theta-Al₂O₃, oxygen vacancy complexed with a nitrogen-on-oxygen substitution (V(O)–N(O)), charge 0, spin 1/2, on the O site with 3 Al at a mean 1.83 Å and the O site with 4 Al at a mean 1.93 Å, about Cs symmetry, nucleus: O with 4 Al at 1.78 to 1.99 Å, 1.78 Å from the atom with the most spin by DD-PBE0 on HSE06 geometries (remark: this charge is never the stable one) → isotropic ¹⁷O hyperfine coupling a -20.6 MHz, axial ¹⁷O hyperfine coupling b (A∥ = a + 2b) -3.63 MHz, quadrupole coupling eQVzz/h of ¹⁷O -1.06 MHz, net spin on the atom (in its Voronoi cell) 0.021 electrons
monoclinic HfO₂ (P2₁/c, monoclinic), tantalum-on-hafnium substitution complexed with a barium-on-hafnium substitution (Ta(Hf)–Ba(Hf)), charge -2, spin 1/2, about C1 symmetry, nucleus: O with 1 Hf at 1.99 Å, 1 Ta at 1.99 Å and 1 Ba at 2.55 Å, 1.99 Å from the atom with the most spin by PBEsol on HSE06 geometries → isotropic ¹⁷O hyperfine coupling a 5.42 MHz, axial ¹⁷O hyperfine coupling b (A∥ = a + 2b) -2.96 MHz, quadrupole coupling eQVzz/h of ¹⁷O -1.82 MHz, net spin on the atom (in its Voronoi cell) 0.040 electrons
HfO₄Zr (Pc, monoclinic), sulfur-on-oxygen substitution (S(O)), polar orthorhombic phase, Hf and Zr in alternate (001) planes, charge +1, spin 1/2, on the O site with 2 Hf and 1 Zr at a mean 2.11 Å, about C1 symmetry, nucleus: O with 2 Zr at 2.05 to 2.14 Å and 1 Hf at 2.14 Å, 3.02 Å from the atom with the most spin by HSE (remark: this charge is never the stable one) → isotropic ¹⁷O hyperfine coupling a -6.32 MHz, axial ¹⁷O hyperfine coupling b (A∥ = a + 2b) -3.02 MHz, quadrupole coupling eQVzz/h of ¹⁷O 2.16 MHz, field-gradient asymmetry η 0.52, net spin on the atom (in its Voronoi cell) 0.017 electrons, net s spin on the atom (in its PAW sphere) 0.001 electrons
monoclinic O₂Zr, tantalum-on-zirconium substitution complexed with a germanium-on-zirconium substitution (Ta(Zr)–Ge(Zr)), charge 0, spin 1/2, about C1 symmetry, nucleus: O with 3 Zr at 2.10 to 2.22 Å, 2.42 Å from the atom with the most spin by PBEsol on HSE06 geometries (remark: this charge is never the stable one) → isotropic ¹⁷O hyperfine coupling a -30.7 MHz, axial ¹⁷O hyperfine coupling b (A∥ = a + 2b) -8.19 MHz, quadrupole coupling eQVzz/h of ¹⁷O -1.08 MHz, net spin on the atom (in its Voronoi cell) 0.065 electrons